With GW (G₀W₀@PBE), we obtain for trigonal HfSiC2 in P3m1, no. 156 (+1.5% shear strain between [1-100] and [0001]) a calculated smallest direct gap of 1.607 eV. Calculations on AgZrS2 in R3m with LDA yield a formation energy of -1.23 eV/atom.